{"compound": "Y", "space_group": "No. 194", "system": "cleavage fracture on (10-11) planes", "method": "r²SCAN", "remark": "this method missed its lab check; a lower, probably false magnetic state was set aside; leaves out plastic flow and lattice trapping", "Griffith mode-I fracture toughness (lowest over the crack front's directions) [MPa m^0.5]": 0.37, "Griffith mode-I fracture toughness (highest over the crack front's directions) [MPa m^0.5]": 0.377}
{"compound": "V2AlC", "space_group": "No. 194", "system": "cleavage fracture on (0001) planes, MAX-phase structure", "method": "r²SCAN", "remark": "this method missed its lab check; r2SCAN probably overstates the clean faces' magnetism; leaves out plastic flow and lattice trapping", "Griffith mode-I fracture toughness [MPa m^0.5]": 1.31}
{"compound": "TiAl", "space_group": "No. 123", "system": "cleavage fracture on (100) planes, L10 structure", "method": "r²SCAN", "remark": "this method missed its lab check; r2SCAN probably overstates the clean faces' magnetism; leaves out plastic flow and lattice trapping", "Griffith mode-I fracture toughness (lowest over the crack front's directions) [MPa m^0.5]": 0.76, "Griffith mode-I fracture toughness (highest over the crack front's directions) [MPa m^0.5]": 0.82}